DFT results

With r²SCAN, we obtain for KBaP [F-43m] a static dielectric constant ε$_0$ of 9.9.
Calculations on Zr4LiZn3 [P4/mmm] with r²SCAN yield a V/N of 18.5 Å³ per atom.
With PBEsol, we obtain for ZrTa$_3$Ge$_2$ [I4mm] a frequency of the lowest Γ-point optical mode (negative values denote imaginary frequencies) of 89.30 cm^-1.
Calculations on Zn$_3$SSe$_2$ [P31m] with r²SCAN0 yield a calculated energy gap of 3.65 eV.
With PET-OMAD-S (machine-learned potential), we obtain for B$_3$N$_2$As [I-4m2] (uniaxial strain ∥ [001]: -2.4%) a V/N of 8.0 Å³ per atom.
Calculations on KBaSb [F-43m] with PET-MAD-S 1.6 (machine-learned potential) yield a G$_{Hill}$ of 11.12 GPa, an E$_{VRH}$ of 28.11 GPa, a stiffness matrix element C11 of 38.87 GPa, a stiffness matrix element C12 of 10.37 GPa, a stiffness matrix element C44 of 9.41 GPa and a VRH Poisson's ratio of 0.264.
With r²SCAN+rVV10, we obtain for CoAl$_3$ [P6$_3$/mmc] a calculated energy gap of 0.00 eV.
With PBEsol, we obtain for ordered BaZn$_{0.5}$Cd$_{0.5}$ [P4/mmm] (lattice parameters set to Ba$_2$ZnIn values) a bulk resistivity at room temperature of 25.6 μΩ cm.
With r²SCAN, we obtain for YAu4 [I4/mmm] a frequency of the lowest Γ-point optical mode (negative values denote imaginary frequencies) of -27.27 cm^-1.
Calculations on LiScSe$_2$ [R-3m] with B3PW91 yield a calculated minimum direct energy gap of 3.333 eV.
Calculations on W2IrRu [P4/mmm] with PET-OMat-S (machine-learned potential) yield a stiffness matrix element C44 of 187.5 GPa, a VRH Poisson's ratio of 0.291, a v$_L$ (polycrystal) of 5.356 km/s, an isotropic aggregate V$_S$ of 2.906 km/s and an elastic Debye temperature θ$_D$ of 390.6 K.
With LDA, we obtain for YSi$_2$ [P6/mmm] (uniaxial strain ∥ [1-100]: +2.4%) (remark: without LO-TO splitting) a highest-frequency Γ mode without LO–TO splitting of 446 cm^-1.
With PBEsol, we obtain for HfZrMo2Si2 [I4mm] a frequency of the lowest Γ-point optical mode (negative values denote imaginary frequencies) of 115.4 cm^-1.
Calculations on BaSr$_2$CaSe$_4$ [P2/m] with optB88-vdW yield a heat of formation of -2.31 eV/atom.
Calculations on L12 Ni3Fe [Pm-3m] with MACE-MPA-0 (machine-learned potential) yield a heat of formation of -0.09 eV/atom.
With vdW-DF2, we obtain for ordered Zr$_{0.5}$Hf$_{0.5}$Ga$_3$ [P4/mmm] (remark: doubtful) a DOS within ~0.2 eV of E$_F$ of 0.474 states/eV per atom.